Calculated properties

ZrF4 (space group Ccce), at 6 GPa | GLLB-SC | calculated direct band gap: 10.17 eV
ζ′-Ag$_2$Ga | PBEsol (remark: doubtful) | average DOS within approximately ±0.2 eV of the Fermi level: 0.280 states/eV per atom
Hf-Mo-Pt compound HfMoPt$_8$ (space group P$\bar{1}$) | PET-MAD-S 1.6 (machine-learned potential) | atomic volume: 15.7 A^3/atom
nickel zinc telluride NiZn$_2$Te$_3$ (space group Imm2) | MACE-MPA-0 (machine-learned potential) (remark: without LO-TO splitting) | top zone-centre optical mode: 207 cm-1
AlSbP2Br2 (space group P2/m), at 2 GPa | PBEsol | average DOS within approximately ±0.2 eV of the Fermi level: 0.230 states/eV per atom
WMoS3Se (space group P3m1), +1% biaxial strain in the (0001) plane | PBE+D3(BJ) | unit cell dimension a: 3.213 Å | lattice parameter c: 12.24 Å | D$_{calc}$: 6.903 g/cm³ | average nearest-neighbour interatomic distance: 2.432 Å | d$_{min}$(S–first shell): 2.405 Å | maximum distance from S to its first-shell neighbors: 2.421 Å
Ti-Nb-Ru-Al compound TiNbRuAl (space group F$\bar{4}$3m) | revTPSS | average DOS within approximately ±0.2 eV of the Fermi level: 1.300 states/eV per atom | mean Fermi velocity ⟨v$_F$⟩: 2.478 10⁵ m/s
strontium zirconium oxide SrZr$_3$O$_6$ (space group P4/mmm) | PBEsol | formation energy from the elements: -2.75 eV atom⁻¹
W$_4$S$_3$Se$_5$ (space group P3m1), +3% biaxial strain in the (0001) plane | GFN1-xTB (tight binding) | strain energy: 20.64 meV per atom | average in-plane stress (σ$_{xx}$ + σ$_{yy}$)/2 (tensile > 0): 5.811 GPa
Zr$_2$N$_2$ClBr, sheet | PET-MAD-S 1.6 (machine-learned potential) (remark: without LO-TO splitting) | top zone-centre optical mode: 672 cm-1
calcium hafnium zirconium oxide Ca$_2$HfZrO$_6$ (space group P4/mmm) | r2SCAN | m$_e$*: 0.53 mₑ
zinc-blende aluminum phosphide | PBE | calculated energy gap: 1.63 eV [experimental value: band gap = 2.45 eV (300 K)]
barium potassium sulfide BaK$_2$S$_2$ (space group P$\bar{3}$m1) | PBEsol | unit cell dimension a: 4.806 Å | lattice parameter c: 7.919 Å | D$_{calc}$: 2.932 g/cm³ | average nearest-neighbour interatomic distance: 3.075 Å | d$_{min}$(S–first shell): 3.031 Å | maximum distance from S to its first-shell neighbors: 3.313 Å
magnesium cadmium indium oxide MgCdIn$_4$O$_8$ (space group F$\bar{4}$3m), -3% uniaxial strain along [110] | PBE | m$_e$*: 0.20 mₑ
cadmium hafnate (CdHfO$_3$) (space group C2/m) | SevenNet-l3i5 (machine-learned potential) | formation energy from the elements: -2.47 eV atom⁻¹
GaSbSeTe2, sheet, on the lattice of InSbSeTe2 | MACE-MPA-0 (machine-learned potential) | lowest zone-center optical phonon frequency (negative if imaginary): -56.26 cm-1
strontium niobium tin oxide Sr$_3$Nb$_2$SnO$_9$ (space group P4/mmm) | PBEsol | calculated energy gap: 0.00 eV
ZrTiSi2 (space group Pmn21), +1% biaxial strain in the (001) plane | rev-vdW-DF2 | average DOS within approximately ±0.2 eV of the Fermi level: 0.289 states/eV per atom
rock-salt tantalum carbide | PBE | D$_{calc}$: 14.31 g/cm³ | average nearest-neighbour interatomic distance: 2.237 Å | unit cell dimension a: 4.474 Å | ⟨d$_{NN}$⟩ (Ta site, 6-fold coordination): 2.237 Å [experimental value: density = 14.5 g/cm³ (cubic, 293 K), a = 4.45 Å]
Rb2Ag8Te3Se3 (space group Pmm2) | optB86b-vdW | average DOS within approximately ±0.4 eV of the Fermi level: 0.353 states/eV per atom
magnesium zinc telluride MgZnTe$_2$ (space group P3m1), +1.2% biaxial strain in the (0001) plane | PBEsol | strain component in the direction normal to (0001): -0.835 %
Al$_2$BN$_3$, sheet, -2% biaxial strain in its plane | PBE | calculated energy gap: 3.34 eV
ScLiN2I2 (space group P21/c) | LAK | average DOS within approximately ±0.4 eV of the Fermi level: 0.320 states/eV per atom
GaAlAsSb (space group P3m1), +2% biaxial strain in the (0001) plane | PBEsol | calculated energy gap: 0.15 eV